r2SCAN+rVV10 run on a single Al adatom on Ru(0001) under 1.5% of biaxial tension finished: shortest interatomic distance to Ru at the top of the lowest hopping barrier = 2.39 Å, adatom z coordinate at the saddle point of the easiest hop, with the clean surface's topmost atom at z = 0 = 1.86 Å, QTAIM (Bader) charge at the saddle point of the lowest-barrier hop = 1.08 e, adatom spin moment magnitude (Hirshfeld) at the lowest-barrier hopping saddle point = 0.00 μB
DD-PBE0 on HSE06 geometries run on 3C-carborundum, N(C)-B(C) associate, 3C polytype, charge +1, spin 1/2, about Cs symmetry, nucleus: Si with 2 C at 1.87 Å, 1 B at 1.91 Å and 1 N at 1.92 Å, 1.91 Å from the atom with the most spin (remark: the isotropic part lacks core polarization) finished: ²⁹Si a_iso = 21.8 MHz, axial spin-dipolar term b of the ²⁹Si A-tensor (A∥ = a_iso + 2b) = 0.36 MHz
r²SCAN run on N on Si's site with added H near the interface of pseudomorphic Si0.5Ge0.5 on Si(001), in the silicon, 3.1 Å away from interface 1 (remark: one site in one model; not checked against measurements) finished: binding energy (positive if bound) relative to interstitial H 6.8 Å into the Si (Fermi level at the VBM of Si0.5Ge0.5) = 2.15 eV, binding energy (positive if bound) relative to interstitial H 6.8 Å into the Si (Fermi level at mid-gap of Si0.5Ge0.5) = 2.05 eV, binding energy (positive if bound) relative to interstitial H 6.8 Å into the Si (Fermi level at the CBM of Si0.5Ge0.5) = 1.63 eV
r2SCAN+rVV10//rev-vdW-DF2 run on reaction Ni(CH2CHCH2)* → Ni* + CH2CHCH2* on Si-terminated NiSi2(111) precovered with 15.6 Ni per nm², A = 1.15 nm² (remark: the same calculation in rev-vdW-DF2 missed its lab check on clean surfaces' barriers; the saddle has no imaginary mode on a rigid slab; DFT didn't follow the whole path; the clean surface's value is doubtful; it binds differently on the clean surface) finished: E_TS(covered) − E_TS(clean), both relative to the gas phase = 1.03 eV
r2SCAN+rVV10 run on Mg adatom on Ir(100) finished: shortest interatomic distance to Ir at the top of the lowest hopping barrier = 2.54 Å, adatom z coordinate at the saddle point of the easiest hop, with the clean surface's topmost atom at z = 0 = 2.12 Å, QTAIM (Bader) charge at the saddle point of the lowest-barrier hop = 1.37 e, adatom spin moment magnitude (Hirshfeld) at the lowest-barrier hopping saddle point = 0.00 μB
PBEsol ΔSCF on r2SCAN+rVV10 geometries run on MgO with a hydroxylated (111) face carrying bridging OH at an areal density of 13.1 nm⁻², C atom (in C5H5MgO3; bonded to H and 2 C; C-C 1.36 to 1.50 Å) of the adsorbed product of the step O-Mg(C5H5)* + O3 → O-Mg(C5H5O3)* (earlier: MgCp2 binds at O-H and loses Cp as CpH), surface coverage 1.09 nm⁻² (remark: not checked against measurements; the product may have lower forms) finished: C 1s binding energy shift relative to C bonded to H, 2 C and Mg in gas-phase MgCp2 = -3.06 eV
PBEsol ΔSCF on r2SCAN+rVV10 geometries run on W(110) (clean surface), C atom (in C6H14N; bonded to 3 H and C; one of 4 alike) of the adsorbed product of the step SiH3(NiPr2) → SiH3* + NiPr2*, surface coverage 0.88 nm⁻² (remark: not checked against measurements; the product may have lower forms) finished: work-function-corrected C 1s BE shift (adsorbate-free surface Φ added) relative to C bonded to 3 H and C in gas-phase SiH3(NiPr2) = -0.92 eV
HSE run on zinc substituting for aluminum near the interface of amorphous Al2O3 on amorphous InGaZnO4, 2.0 Å from interface 2 in a-Al2O3, coordinated by 4 O (remark: one site in one model) finished: total spin magnetic moment (q = 0) = 1 μB, d(Zn–O), shortest bond of the Zn atom, q = 0 = 1.860 Å, IAO partial charge on Zn (charge state 0) = 1.56 e, max. Hirshfeld spin per atom (O, q = 0) = 0.76 μB